Simulation summary

| crystal | symmetry | system | theory | remark | result |
|---|---|---|---|---|---|
| amorphous In-Ga-Zn oxide (In:Ga:Zn = 5:1:3) | - | O atom (neighbours Ga at 1.86 Å (which has 4 O), Zn at 1.93 Å (4 O), In at 2.03 Å (6 O); 3.53 Å from the defect) at interstitial H (charge -1; as H on metal; nearest metals Zn at 1.7 Å, Ga at 1.7 Å, Zn at 2.8 Å, Zn at 2.9 Å and Ga at 3.1 Å) | LAK on r2SCAN geometries | such values missed their lab check; a learned potential made the glass; usually not the lowest form at this charge; includes a lasting rearrangement of the glass | ¹⁷O quadrupole coupling C_Q (eQV_zz/h) 4.80 MHz; electric field gradient asymmetry parameter 0.43 |
| gas-phase reaction TaBr5 + H2S → TaBr4(SH) + HBr | - | - | ωB97M(2)//PBE0-D3(BJ) | not checked against measurements | ΔH_rxn at 298 K 24.5 kJ/mol |
| amorphous TiO2 with 4.1 OH per nm² | - | reaction [C4H12NSi]* + Ru(tmm)(CO)3 → [C4H12NSi]Ru(tmm)(CO)2* + CO (Ru(tmm)(CO)3 = tricarbonyl(trimethylenemethane)ruthenium) at a full inhibitor layer of bis(dimethylamino)dimethylsilane (bound by SiMe2(NMe2)2 + H* → SiC4H12N* + C2H7N; 2.0 per nm²), less one molecule per cell,, 1.46 nm² cell | optB88-vdW//r2SCAN+rVV10 | not checked against measurements; an unconfirmed saddle; one patch of a glass that a learned potential made | ΔE‡ relative to the separated reactants 1.25 eV; activation energy from the adsorbed state 2.19 eV |
| N dopant at the O site of amorphous Ga-Zn-O with cation ratio Ga:Zn = 2:1 | - | on a threefold O site with Ga neighbors at 1.86, 1.92 and 2.02 Å in the pristine host, Fermi energy at the conduction band edge, with respect to ½N₂ and ½O₂ | HISS | a learned potential made the glass; not checked against measurements, and a related check on crystals missed; one site in one model; includes a lasting rearrangement of the glass | formation energy in charge state +1 6.84 eV |
| the reaction MoHCp(CO)3* → MoH(cyclo[CCHCHCHCH])(CO)3* + H* on Mo(110) | - | - | rev-vdW-DF2 | this method missed its lab check; a much lower path may exist; it probably has a faster way to split | forward barrier Ea,fwd, referenced to the adsorbed reactant 1.72 eV; apparent activation barrier, referenced to the gas-phase reactant -3.75 eV |
| 4H-SiC | P63mc | F on C's site, 4H polytype, hexagonal (h) C site, charge +1, F relaxed off the site, no free-carrier scattering, 1e20 defects/cm³, averaged over directions | PBEsol (partly with r2SCAN force constants) + T-matrix and Boltzmann transport | the same calculation in r2SCAN missed its lab check on dopants that give free carriers; the defect's scattering is probably a little low; from a small supercell, whose images affect the defect strongly; rough, as an atom is too loosely held to be harmonic | κph at 300 K for a 20 nm phonon-boundary scattering length 23.8 W/m·K; κph at 300 K for a 100 nm phonon-boundary scattering length 46.7 W/m·K; κph at 300 K for a 1000 nm phonon-boundary scattering length 70.9 W/m·K |
| tetragonal (P42/nmc) ZrO2 with Ge on 6.25% of the cation sites | - | clamped to the polar phase's (111) plane at -2% biaxial strain, in its own lowest orientation, one quasi-random Zr30Ge2O64 cell | r2SCAN+rVV10 | not checked against measurements | shortest lattice parameter of the pseudocubic cell 5.055 Å; intermediate pseudocubic lattice parameter 5.061 Å; length of the longest pseudocubic cell edge 5.238 Å |
| gas-phase reaction Ni(CH2CHCH2)Cp → NiHCp + CH2CCH2 | - | - | r2SCAN-D4//PBE0-D3(BJ) | the same calculation in ωB97M-V missed its lab check on main-group barriers; the saddle lies below the separated products; a bond opens before this saddle, over an unknown barrier; the products need a change of spin | ΔH‡ at 298 K for one step 129.3 kJ/mol |
| m-ZrO₂ | - | Co(Zr) | r2SCAN | this charge state isn't settled | Bader charge of the Co atom in charge state 0 1.67 e |
| Cl at an interstitial site in amorphous In-Ga oxide (In:Ga = 3:1 at. ratio) | - | at a site where it rests at charge -1 as a chloride ion, with Cl bonded to In at 2.54 Å, In at 2.60 Å, Ga at 2.61 Å, In at 2.91 Å, In at 2.96 Å, Fermi level at the conduction band minimum, against ½Cl2 | DD-PBE0 | a learned potential made the glass; not checked against measurements; one site in one model | formation energy in charge state -1 -0.28 eV |
| gas-phase dissociative electron attachment e⁻ + SeEtF → SeF⁻ + C2H5 | - | - | CCSD(T)//ωB97X-D3(BJ) | not checked against measurements | thermodynamic threshold energy at 0 K 0.46 eV |
| HfF4(100) with one added HfF4 unit | - | reaction Hf(py)2* + 4 F* → HfF4(py)2(g) (py = pyridine) at the added Hf atom (originally bonded to 6 F), 1.52 nm² cell | ωB97M-V//r2SCAN+rVV10 | not checked against measurements | desorption energy of the etching product 3.33 eV |
| gas-phase dissociation TiF3(NMe2)⁻ → TiF2(NMe2) + F⁻ | - | - | ωB97M-V//ωB97X-D3(BJ) | not checked against measurements | energy of dissociation at 0 K 3.62 eV |
| clean 2×1-reconstructed Si(001) surface | - | band of the bend of SiH bonded to Ge and two Si (2 modes per cell) at the reacting site after the step SiH3CH3(g) → SiH2CH3* + H* (at the two atoms of one dimer (bare Si and bare Ge)), 2.4 nm² supercell | PBEsol | the product may have lower forms | intensity-weighted average harmonic wavenumber 582 cm-1 |
| V_O in an a-SiO₂ stack with Mo(110) electrodes on both sides and 1.8 excess O/nm² | - | site in the amorphous SiO₂ film with 2 Si bonds, 8.1 Å from the electrode's outermost plane at interface 1, 8.9×10¹³ cm⁻² | LAK | one site in one model; not checked against measurements | defect formation energy at the electrode Fermi level, referenced to O₂ molecules 5.33 eV; O scavenging energy, site to electrode interstitial (negative if favorable) 4.31 eV; ΔE for O transfer from this site to the nearest interface (negative = exothermic) 1.27 eV |
| In₂O₃ (amorphous) | - | O atom (bonded to 3 In; to 4 In without the defect; 2.99 Å from the defect) at an O vacancy holding one H (charge +1; as H on metal; the missing O was bonded to 4 In; nearest metals In at 2.2 Å, In at 2.2 Å, In at 2.4 Å, In at 2.6 Å and In at 3.6 Å) | LAK on r2SCAN geometries | such values missed their lab check; a learned potential made the glass; includes a lasting rearrangement of the glass | ¹⁷O quadrupole coupling C_Q (eQV_zz/h) 5.11 MHz |
| bare ruthenium(0001) | - | isopropoxodimethylaluminium adsorbed, 1.01 nm² surface unit cell | optB88-vdW//r2SCAN+rVV10 | not checked against measurements | molecular E_ads, negative for exothermic adsorption -1.97 eV |
| a-InGaZnO₄ slab with 6.9 surface OH per nm² | - | reaction O-H* + HfCl4 → O-HfCl3* + HCl at a full inhibitor layer of butanethiol (bound by BuSH + OH* → C4H9S* + H2O; 5.2 per nm²), less one molecule per cell,, 1.16 nm² surface unit cell | rev-vdW-DF2//r2SCAN+rVV10 | not checked against measurements; one patch of a glass that a learned potential made; the separated products may be too high; the slab has a lower form | E(separated products) − E(separated reactants) -0.07 eV |
| TiCpCl3 adsorbed on Al-terminated γ-TiAl(110) | - | - | r2SCAN+rVV10//rev-vdW-DF2 | the same calculation in rev-vdW-DF2 missed its lab check on binding energies; the energy of spin polarization is rev-vdW-DF2's; the slab's lower magnetic state isn't used | adsorption Gibbs free energy ΔG_ads(T, p) at T = 200 °C and p = 10 Pa, harmonic approximation 0.38 eV; adsorption Gibbs free energy ΔG_ads(T, p) at T = 300 °C and p = 10 Pa, harmonic approximation 0.64 eV; adsorption Gibbs free energy ΔG_ads(T, p) at T = 400 °C and p = 10 Pa, harmonic approximation 0.89 eV |
| hfac loss from SiOC(CF₃)(CHC(CF₃)(O))* to give Si* and hfac* on Rh(111) | - | hfac: hexafluoroacetylacetonate | harmonic transition-state theory on RPBE//rev-vdW-DF2 | - | log10 k_fwd (s⁻¹) at 200 °C 4.8; log10 k_fwd (s⁻¹) at 300 °C 6.2; log10 k_fwd (s⁻¹) at 400 °C 7.3; common logarithm of the rate constant of the back reaction in s⁻¹ per site, at 300 °C and unit coverages 8.9 |
| gas-phase reaction ZnCl2(py) → ZnCl2 + pyridine | - | py: pyridine | ωB97M-V//PBE0-D3(BJ) | not checked against measurements | bond dissociation energy at 298 K (as an enthalpy) 105.4 kJ/mol; G(products) − G(reactants) at 298 K and 1 bar 62 kJ/mol; G(products) − G(reactants) at 500 K and 1 bar 31 kJ/mol; G(products) − G(reactants) at 700 K and 1 bar 1 kJ/mol |
| B atom transfer from adsorbed BBB to the Si-terminated (112) surface of tetragonal WSi₂, leaving B2* | - | - | harmonic transition-state theory on rev-vdW-DF2 | this method missed its lab check on barriers; the surface itself rearranges; a lower path, on which other bonds change too, may exist; only an estimate, as no saddle converged | log10 k_fwd (s⁻¹) at 200 °C 0.9; log10 k_fwd (s⁻¹) at 300 °C 3.0; log10 k_fwd (s⁻¹) at 400 °C 4.5 |
| the gas-phase ion-pair formation e⁻ + MoCl3Br2 → MoCl3Br⁺ + Br⁻ + e⁻ | - | - | r2SCAN-D4//ωB97X-D3(BJ) | not checked against measurements | thermodynamic threshold energy at 0 K 6.64 eV |
| pre-reaction complex of the gas-phase protolysis RhCl(CO)₂ + CH₃CH(CH₃)OH → Rh(CH₃CH(CH₃)O)(CO)₂ + HCl | - | spin multiplicity 1 | ωB97X-D3(BJ) | - | entropy relative to the separated reactants at 298 K and 1 bar -183.6 J/(mol K); total Hirshfeld charge of the reactant 1 fragment -0.17 e |